Calculated properties

At the r²SCAN level, interstitial O at the Σ9 (221)[1-10] symmetric tilt grain boundary in CsCl-type NiAl (one solute atom per 0.74 nm²) (remark: not checked against measurements; the cut leaves faces that lie above the crystal's plain ones) shows a Rice-Wang change in the work of separation per solute atom (negative if embrittling) (solute at its most stable site on either fracture surface) of -0.95 eV, a change in the work of separation per area (solute at its most stable site on either fracture surface) of -0.21 J/m² and a free-surface segregation energy from an interstitial site in bulk NiAl (negative if bound) (solute at its most stable site on either fracture surface) of -2.95 eV.
At the rev-vdW-DF2 on r²SCAN+rVV10 geometries level, the reaction Si-O + HF → Si-F + H-O of one molecule with one Si-O bond in amorphous SiOCN with 11 at.% H (Si<sub>40</sub>O<sub>40</sub>N<sub>18</sub>C<sub>10</sub>H<sub>14</sub> model) (for one 1.63 Å Si–O bond chosen for its low-energy transition state, attacked Si coordinated by 4 O, leaving O by 2 Si, Si–O–Si angle 144°) (remark: barely checked against measurements; the glass is a bond-switching model; probably about 0.2 eV too low, to judge by coupled cluster on molecules) shows a transition-state energy (relative to the free gas and the empty glass) of 0.24 eV and an activation barrier (from the molecule's lowest state beside the bond) of 0.76 eV.
At the r²SCAN+rVV10 level, the reaction HCl(g) → HCl(surface, split or whole) on Si(100)-(2×1), with one H on each dimer atom, after adsorbing 2.5 HCl per nm² (1.18 nm² cell) (remark: this method missed its lab check on metals; a rebuilt layer, which a real surface needn't reach) shows a mean reaction energy (from zero up to this coverage) of -1.00 eV and a mean reaction energy (from 1.7 per nm² up to this coverage) of -0.85 eV.
According to harmonic transition-state theory on rev-vdW-DF2, the reaction chain-C6* → 2 CCC* on Si-terminated tetragonal MoSi2(112) (chain-C6: a chain of bare carbon atoms) (remark: this method missed its lab check on barriers) has a log10 of the forward rate constant in s⁻¹ (200 °C) of -13.7, a log10 of the forward rate constant in s⁻¹ (300 °C) of -8.9 and a log10 of the forward rate constant in s⁻¹ (400 °C) of -5.5.
At the r²SCAN+rVV10 level, a free-standing (100) film of 6 cation layers cut from rutile (P42/mnm) TiO2 (at +2% biaxial strain, bare) (remark: not checked against measurements) shows a spacing between cation layers 1 and 2 (counted from the surface, mean of both faces) of 2.210 Å, a spacing between cation layers 2 and 3 (counted from the surface, mean of both faces) of 2.280 Å and a spacing between cation layers 3 and 4 (counted from the surface, mean of both faces) of 2.224 Å.
According to RPBE, ZrGa2-type Al<sub>2</sub>Ti (with b the longer of the a and b axes) (remark: not checked against measurements) has a squared Drude plasma energy (along a) of 14.3 eV², a squared Drude plasma energy (along b) of 10.3 eV² and a squared Drude plasma energy (along c) of 8.22 eV².
At the binary-encounter-Bethe (BEB) theory on Hartree-Fock orbitals with an ωB97M-V threshold level, gaseous OsO2Cl (name: chlorodioxoosmium) (remark: not checked against measurements; Hartree-Fock's electronic state may differ from DFT's) shows a total electron-impact ionization cross section at 12 eV of 0.0953 Å², a total electron-impact ionization cross section at 15 eV of 0.631 Å², a total electron-impact ionization cross section at 20 eV of 2.42 Å², a total electron-impact ionization cross section at 30 eV of 5.45 Å², a total electron-impact ionization cross section at 50 eV of 8.25 Å² and a total electron-impact ionization cross section at 70 eV of 9.12 Å².
At the r²SCAN on HSE06 geometries level, C<sub>Si</sub> in alpha-quartz silicon dioxide (charge +1, spin 1/2, about C1 symmetry, nucleus: Si with 4 O at 1.61 to 1.62 Å, 4.15 Å from the atom with the most spin) (remark: the isotropic part lacks core polarization) shows an isotropic ²⁹Si hyperfine coupling a of -0.81 MHz and an axial ²⁹Si hyperfine coupling b (A∥ = a + 2b) of -0.36 MHz.
At the RPBE//rev-vdW-DF2 level, CH<sub>3</sub>CCHC* on Al/Ir-terminated IrAl(110) (remark: the same calculation in rev-vdW-DF2 missed its lab check) shows a formation energy (against CH4(g) and H2(g)) of 5.77 eV.
At the r²SCAN+rVV10 level, the reaction Si-N + CH3OH → Si-OCH3 + H-N of one molecule with one Si-N bond in hydrogenated amorphous silicon carbonitride (SiCN:H) with 39% H (modelled as Si36N22C28H54) (at one 1.72 Å bond picked as typical, with the attacked Si bonded to 2 N and 2 C, and the leaving N to 3 Si at angles of 113° and 121° to the bond) (remark: not checked against measurements; the glass is a bond-switching model) shows an energy of the molecule beside the bond before it reacts (relative to the free gas and the empty glass) of -0.59 eV.
According to LDA, wurtzite AlN with Gd on 8.33% of the cation sites ((0001) film at -2% biaxial strain, one quasi-random Al44Gd4N48 cell) (remark: not checked against measurements) has a static permittivity perpendicular to c (at fixed strain) of 8.69 and a static permittivity along c (at fixed strain) of 10.26.
According to rev-vdW-DF2//r²SCAN+rVV10, the reaction MoO2Cl2 → MoO2Cl* + Cl* at a full inhibitor layer of trimethylamine (bound by NMe3 → C3H8N* + ½ H2; 3.3 per nm²), less one molecule per cell, on bare molybdenum(110) (1.54 nm² periodic slab model) (remark: not checked against measurements; its electronic state is in doubt) has a reaction energy (from the separated reactants to the adsorbed products) of -4.47 eV.
At the RPBE//rev-vdW-DF2 level, Ni(CH<sub>3</sub>N(CH<sub>3</sub>)CHCH(CH<sub>3</sub>)O)(ads) on NiSi(111) terminated by a mixed Ni/Si layer (remark: the same calculation in rev-vdW-DF2 missed its lab check) shows a formation energy (against Ni(s), CH4(g), H2O(g), NH3(g) and H2(g)) of 4.67 eV.
At the r²SCAN level, an O atom (bonded to 1 In, 1 Ga and 1 Zn; 3.19 Å from the defect) at an O vacancy (charge +2; the missing O was bonded to 2 In, 1 Ga and 1 Zn; nearest metals In at 2.2 Å, Ga at 2.3 Å, In at 2.3 Å, Zn at 2.9 Å and Zn at 3.4 Å) in amorphous indium gallium zinc oxide with an atomic ratio of In:Ga:Zn = 2:1:3 (remark: not checked against measurements; a learned potential made the glass; includes a lasting rearrangement of the glass; without the cell's charged background, about 0.2 eV higher per unit of positive charge; with the core hole its sign may differ) shows an initial-state O 1s binding-energy shift (relative to its element's mean in the defect-free film) of -0.03 eV and an initial-state O 1s binding-energy shift (relative to the same atom without the defect) of 0.07 eV.
According to ωB97M-V//ωB97X-D3(BJ), the gas-phase addition MoOF4 + HI → Mo(OH)F4I (remark: not checked against measurements) has an activation enthalpy at 298 K (from separated reactants, singlet path) of 126.8 kJ/mol.
According to LAK + Landauer transport, H at the Σ5 (210)[001] symmetric tilt grain boundary in fcc Ir (interstitial, 6.05 solute atoms per nm²) (remark: the same calculation in r2SCAN missed its lab check on pure metals' clean boundaries) has a specific resistance added to the clean boundary's of -0.024 fΩ m², a specific resistance of 0.463 fΩ m², a mean electron reflection probability of 48.3 % and a Landauer conductance per area of 1.045 ×10¹⁵ S/m².